Calculated properties

r2SCAN+rVV10 run on Ni3Cu3S8 (R-3m, No. 166) finished: DOS within ~0.4 eV of EF = 0.621 states/eV per atom
mBEEF run on α-diplatinum silicide, Ag substitutional on Si, 1 out of 8 finished: DOS within ~0.4 eV of EF = 0.255 states/eV per atom